DFT results

1. V3Pt5 (P4/mmm): PET-OMat-S (machine-learned potential) (remark: without LO-TO splitting) top zone-centre optical mode 287 cm-1